DFT results

We ran HSE06 ΔSCF on r²SCAN+rVV10 geometries on a surface Hf atom (bonded to 5 O, and to F of the adsorbate; 1.2 Å below the adsorbate-free surface's top heavy atom) beside reacted WF6 (split into F5W (on Hf and O) and F (on Hf)) on bare monoclinic HfO2(-111) (coverage 0.76 per nm²) (remark: its lab check passed, but had no case like this; its calibration, in a metal, may not carry over; other products may be lower; less sure for a transition metal in a compound) and found that its hafnium 4f7/2 ionisation energy referred to the adsorbate-free surface's vacuum level after calibration against a single measured line is 22.00 eV.